{"compound": "Hf at the fcc Cu Σ13 (320)[001] symmetric tilt boundary", "system": "substituting on the most open Cu site, one solute atom per 0.69 nm²", "method": "DFT (r2SCAN)", "remark": "this method missed its lab check", "E_seg relative to a substitutional site in bulk Cu (negative if bound) [eV]": -1.15}